SnMo6Se2S6 (R-3): calculated and measured properties

### Band gap
| source | value | notes |
|---|---|---|
| r²SCAN | 0.00 eV | calculated |
| measured | 0 eV | a metal, no gap |